Calculated properties

When a two-dimensional (2D) nanosheet of CoMnSe2 in P-4m2 (3 layers) is calculated with rVV10 (remark: doubtful), the WF is 4.42 eV.